Calculated properties

An O atom (bonded to 3 Ga at 1.82 to 1.95 Å) in a-InGaO (In:Ga = 1:2) (defect-free, quenched sample 7) was studied in HSE06 on r²SCAN geometries (remark: such values missed their lab check; a learned potential made the glass), where its C_Q (e²qQ/h) of ¹⁷O equals 5.63 MHz.

Within HSE06 on r²SCAN geometries, an O atom (bonded to 1 In and 2 Ga; 2.97 Å from the defect) at interstitial H (charge -1; as a hydroxyl; nearest metals Ga at 2.4 Å, Ga at 2.5 Å, Ga at 2.5 Å, Ga at 2.7 Å and Ga at 2.8 Å) in amorphous In-Ga oxide (In:Ga = 1:5) (remark: such values missed their lab check; a learned potential made the glass; metals trap two of the electrons, and in HSE06 such forms are almost never as stable as charge +1) is found to have a C_Q (e²qQ/h) of ¹⁷O of 5.48 MHz.

Within HSE06 on r²SCAN geometries, an O atom (bonded to 1 In and 2 Ga at 1.88 to 2.08 Å) in amorphous In-Ga-Zn-O (In:Ga:Zn = 2:3:1) (defect-free, quenched sample 8) (remark: such values missed their lab check; a learned potential made the glass) is found to have a C_Q (e²qQ/h) of ¹⁷O of 3.56 MHz.

An O atom (bonded to 3 Ga; to 3 Ga and 1 Zn without the defect; 2.64 Å from the defect) at interstitial H (charge +1; as a hydroxyl; nearest metals Ga at 2.3 Å, Ga at 2.5 Å, Zn at 2.6 Å, Ga at 2.6 Å and Zn at 3.1 Å) in a-GaZnO (Ga:Zn = 5:1) was studied in LAK on r²SCAN geometries (remark: such values missed their lab check; a learned potential made the glass), where its C_Q (e²qQ/h) of ¹⁷O equals 3.49 MHz.

Within LAK on r²SCAN geometries, an O atom (bonded to 1 Ga and 3 Zn; 2.47 Å from the defect) at an O vacancy (charge 0; the missing O was bonded to 2 Ga and 1 Zn; nearest metals Zn at 1.6 Å, Ga at 1.7 Å, Ga at 2.4 Å, Ga at 3.1 Å and Ga at 3.2 Å) in a-GaZnO (Ga:Zn = 2:1) (remark: such values missed their lab check; a learned potential made the glass) is found to have a C_Q (e²qQ/h) of ¹⁷O of -2.90 MHz.

Within HSE06 on r²SCAN geometries, an O atom (bonded to 2 Ga and 1 Zn at 1.82 to 1.98 Å) in amorphous Ga-Zn oxide (Ga:Zn = 1:5) (defect-free, quenched sample 3) (remark: such values missed their lab check; a learned potential made the glass) is found to have a C_Q (e²qQ/h) of ¹⁷O of 4.82 MHz.

An O atom (bonded to 2 In and 2 Ga; 3.41 Å from the defect) at an O vacancy (charge 0; the missing O was bonded to 4 In; nearest metals In at 1.7 Å, In at 1.9 Å, In at 2.3 Å, In at 2.4 Å and Ga at 3.5 Å) in a-InGaO (In:Ga = 2:1) was studied in HSE06 on r²SCAN geometries (remark: such values missed their lab check; a learned potential made the glass; it may ionize in a larger cell; the sign means little, as η is near 1), where its C_Q (e²qQ/h) of ¹⁷O equals 3.53 MHz.

An O atom (of a hydroxyl; neighbours Zn at 1.96 Å (which has 4 O), Zn at 2.06 Å (4 O), In at 2.24 Å (5 O); H at 0.979 Å; 0.98 Å from the defect) at interstitial H (charge -1; as a hydroxyl; nearest metals Zn at 2.2 Å, In at 2.3 Å, In at 2.4 Å, In at 2.6 Å and Zn at 2.7 Å) in a-InZnO (In:Zn = 2:1) was studied in HSE06 on r²SCAN geometries (remark: such values missed their lab check; a learned potential made the glass; it may ionize in a larger cell; metals trap two of the electrons, and in HSE06 such forms are almost never as stable as charge +1; includes a lasting rearrangement of the glass; the sign means little, as η is near 1), where its C_Q (e²qQ/h) of ¹⁷O equals 5.89 MHz and its asymmetry parameter of the nuclear quadrupole interaction equals 0.80.